Computed values

We ran r2SCAN on SmIn2O4Cl [P4/mmm] and found that its average DOS within approximately ±0.2 eV of the Fermi level is 0.559 states/eV per atom, its spin polarization ratio near the Fermi energy is 91.00 % and its largest single-site spin moment (m_max) is 4.920 Bohr magnetons. We ran PBEsol on MoCo4Al5 [P4/mmm] (-3% biaxial strain in the (100) plane, other dimensions held) and found that its average DOS within approximately ±0.2 eV of the Fermi level is 0.573 states/eV per atom, its strain energy per atom is 30.44 meV/atom and its average in-plane stress (σxx + σyy)/2 (tensile > 0) is -14.51 GPa.